Q: What does optB88-vdW give for rhombohedral YInScAlO6 (space group #146)?
A: The computed widest gap near the Fermi level is 3.530 eV and the computed gap between filled and empty levels is 3.530 eV.

Task: estimate the SCAN result for monoclinic Pb4CdSTe4 (space group #8).
Answer: computed widest gap near the Fermi level 0.662 eV and computed gap between filled and empty levels 0.662 eV

Q: What does revPBE+D3(BJ) give for the neutral v_Ag defect in rhombohedral AgCu3O2 (space group #166) (24 atoms per supercell)?
A: The computed widest gap near the Fermi level is 0.877 eV and the computed gap between filled and empty levels is 0.000 eV.

Experimentally, CdSnO3 (perovskite) has a band gap of 3.0 eV.
Task: estimate the HSEsol result for CdSnO3 (space group C2/m).
Answer: computed widest gap near the Fermi level 2.191 eV and computed gap between filled and empty levels 2.191 eV

Task: estimate the GGA-PBEsol result for hexagonal molybdenum dinitride (space group #194).
Answer: computed widest gap near the Fermi level 1.039 eV and computed gap between filled and empty levels 1.039 eV

Q: What does GGA-PBEsol give for Al5GaN6 (space group P3m1)?
A: The computed widest gap near the Fermi level is 3.398 eV and the computed gap between filled and empty levels is 3.398 eV.

Experiment gives undoped Li3Sb (β, Fm-3m) a band gap of 1.25 eV.
Q: What does HSE give for the neutral v_Sb defect in cubic lithium antimonide (space group #225) (64 atoms per supercell)?
A: The computed widest gap near the Fermi level is 1.162 eV, the computed gap between filled and empty levels is 0.000 eV, the net spin moment of the cell is 1 μB and the largest spin moment on one atom is 0.019 μB.

Q: What does PBE0@PBE give for rhombohedral ordered In0.5Ga1.5S3 (space group #146)?
A: The computed widest gap near the Fermi level is 1.812 eV and the computed gap between filled and empty levels is 1.812 eV.

Q: What does GGA-PBEsol give for the neutral Sn_i defect in monoclinic Sn2Si3GeN8 (space group #6) (28 atoms per supercell)?
A: The computed widest gap near the Fermi level is 0.849 eV and the computed gap between filled and empty levels is 0.849 eV.

Experimentally, CrO3 (Ama2) has a band gap of 2.0 eV.
Task: estimate the PBE0 result for orthorhombic chromium trioxide (space group #40).
Answer: computed widest gap near the Fermi level 4.130 eV and computed gap between filled and empty levels 4.130 eV

Q: What does HSE06+D3(BJ) give for orthorhombic ordered ZnS0.75Se0.25 (space group #38)?
A: The computed widest gap near the Fermi level is 2.970 eV and the computed gap between filled and empty levels is 2.970 eV.

Q: What does TASK give for a neutral C-on-Si antisite (site 2 of 2) in SnSi5C6 (space group P31m) (36-atom cell)?
A: The computed widest gap near the Fermi level is 2.870 eV and the computed gap between filled and empty levels is 2.870 eV.

Q: What does HSE give for the Al_Ge defect (site 1 of 3) in monoclinic ordered Ge1.5Sn1.5N4 (space group #6) (1 of 6 replaced)?
A: The computed widest gap near the Fermi level is 1.155 eV, the computed gap between filled and empty levels is 0.151 eV and the largest spin moment on one atom is 0.441 μB.

Task: estimate the vdW-DF result for Mo4S5Se3 (space group P3m1).
Answer: computed widest gap near the Fermi level 0.403 eV and computed gap between filled and empty levels 0.403 eV

Task: estimate the HSE06@PBE result for orthorhombic BaPbZr2O6 (space group #25).
Answer: computed widest gap near the Fermi level 4.911 eV and computed gap between filled and empty levels 4.911 eV

Q: What does r2SCANh give for the neutral Zn_i defect in monoclinic Zn2InAl3O8 (space group #8) (28 atoms per supercell)?
A: The computed widest gap near the Fermi level is 1.882 eV and the computed gap between filled and empty levels is 1.753 eV.

Q: What does AM05 give for the neutral P_Li defect in tetragonal NaLiAsPN4 (space group #82) (32 atoms per supercell)?
A: The computed widest gap near the Fermi level is 1.494 eV and the computed gap between filled and empty levels is 1.494 eV.

Q: What does HSE give for N substituting for O (site 1 of 6) in LaGd3O6 (space group Pm) (1 in 18) (remark: doubtful)?
A: The computed widest gap near the Fermi level is 2.341 eV.

Task: estimate the r2SCAN0 result for the neutral v_F defect in cubic KRbAgAlF6 (space group #216) (40 atoms per supercell).
Answer: computed widest gap near the Fermi level 3.021 eV, computed gap between filled and empty levels 2.512 eV, net spin moment of the cell 1 μB and largest spin moment on one atom 0.152 μB

When undoped Al0.25Ga0.25In0.5P (alloy, F-43m) is measured, the band gap is 2.25 eV (disordered alloy, at direct-indirect crossover composition).
Task: estimate the HSE03 result for a neutral Ga-on-In antisite (site 2 of 2) in In2GaAlP4 (space group R3m) (32-atom cell).
Answer: computed widest gap near the Fermi level 1.534 eV and computed gap between filled and empty levels 1.534 eV

Task: estimate the GGA-PBEsol result for the N_O defect (next to 2 Mg and 4 Zn) in tetragonal Mg2ZnO3 (space group #139) (1 of 15 replaced).
Answer: computed widest gap near the Fermi level 2.235 eV and computed gap between filled and empty levels 0.000 eV

Task: estimate the r²SCAN result for a neutral Nb interstitial in GaNbC2 (space group P63mc) (32-atom cell).
Answer: computed widest gap near the Fermi level 0.271 eV and computed gap between filled and empty levels 0.000 eV

When undoped SiO2 (amorphous, fused silica) is measured, the band gap is 9.0 eV (298 K).
Task: estimate the HSE06@PBE result for Sb substituting for Si in SiO2 (space group Pna21) (25% Sb).
Answer: computed widest gap near the Fermi level 3.312 eV, computed gap between filled and empty levels 1.598 eV, net spin moment of the cell 1 μB and largest spin moment on one atom 0.196 μB

Task: estimate the HSE result for a substitutional vanadium impurity at the tungsten site in a sheet of tungsten disulfide (8.33% V doping) (remark: doubtful: the k-mesh, or the interpolation on it, may be too coarse).
Answer: computed widest gap near the Fermi level 1.724 eV, computed gap between filled and empty levels 0.390 eV and net spin moment of the cell 1 μB

In experiments on AlAs (F-43m), the band gap is 2.16 eV (298 K).
Task: estimate the r²SCAN result for zinc-blende AlAs (space group F-43m).
Answer: computed widest gap near the Fermi level 1.820 eV and computed gap between filled and empty levels 1.820 eV

Q: What does HSE03 give for rhombohedral ScInAl2O6 (space group #146)?
A: The computed widest gap near the Fermi level is 4.752 eV and the computed gap between filled and empty levels is 4.752 eV.

Q: What does GGA-PBEsol give for the Sb_Si defect in hexagonal ordered Ge1.5Si1.5N4 (space group #174) (1 of 6 replaced)?
A: The computed widest gap near the Fermi level is 1.340 eV and the computed gap between filled and empty levels is 0.000 eV.

Q: What does DFT-LDA give for the Si_P defect (site 2 of 2) in rhombohedral Al7P2As2Sb3 (space group #160) (16.7% Si doping)?
A: The computed widest gap near the Fermi level is 0.620 eV and the computed gap between filled and empty levels is 0.000 eV.

Task: estimate the HSE06@PBE result for rhombohedral barium hexafluoroplumbate (space group #166) (+1.6% biaxial strain in the (0001) plane) (remark: doubtful).
Answer: computed widest gap near the Fermi level 5.059 eV

Task: estimate the HSE result for the Br_S defect in rhombohedral Al2CS (space group #160) (1 of 7 replaced).
Answer: computed widest gap near the Fermi level 1.496 eV and computed gap between filled and empty levels 0.000 eV

Q: What does HSE give for the neutral v_O defect (site 2 of 2) in rhombohedral ScAl3O6 (space group #146) (40 atoms per supercell)?
A: The computed widest gap near the Fermi level is 3.205 eV and the computed gap between filled and empty levels is 3.205 eV.

Q: What does r²SCAN give for the neutral Se_As defect (6-fold site) in a sheet of arsenic triselenide (30 atoms per supercell)?
A: The computed widest gap near the Fermi level is 0.647 eV and the computed gap between filled and empty levels is 0.000 eV.